DFT results

Crystal & Space group & Method & Heat of formation [eV atom⁻¹] \\
\hline
VHfF$_6$ & Fm-3m & r2SCAN & -3.74 \\